Calculated properties

Mo₂Al₂WC₅ [R3m] by r2SCAN -> ΔEf 0.13 eV per atom
ZnNbI₄ [C2/m] by rev-vdW-DF2 -> ΔEf -0.62 eV per atom
Sn9Ge3Si8 [C2] by BEEF-vdW -> ΔEf 0.15 eV per atom
Al₁₀Ni₂NbTaTi₂ [I4/mmm] by r2SCAN (remark: doubtful: it includes the strain energy of another functional's geometry) -> ΔEf -0.31 eV per atom